Computed values

* non-crystalline InGaZnO4 formed by cooling at 270 kelvin per picosecond, O atom (bonded to 2 In and 1 Ga at 1.80 to 2.17 Å), defect-free, quenched sample 2: r²SCAN (remark: such values missed their lab check; a learned potential made the glass) ¹⁷O C_Q 4.65 MHz, EFG asymmetry parameter η 0.75
* amorphous In-Ga oxide (In:Ga = 3:1), O atom (bonded to 2 In and 1 Ga at 1.82 to 2.15 Å), defect-free, quenched sample 1: HSE06 on r2SCAN geometries (remark: such values missed their lab check; a learned potential made the glass; the sign means little, as η is near 1) ¹⁷O C_Q 4.54 MHz
* amorphous In-Ga-Zn oxide (In:Ga:Zn = 1:2:1), O atom (bonded to 3 Ga; 3.37 Å from the defect) at an O vacancy holding two H (charge 0; as two H on metals; the missing O was bonded to 3 In; nearest metals In at 2.1 Å, In at 2.1 Å, In at 2.1 Å, Ga at 3.2 Å and Zn at 3.7 Å): r²SCAN (remark: such values missed their lab check; a learned potential made the glass) ¹⁷O C_Q 5.10 MHz, EFG asymmetry parameter η 0.23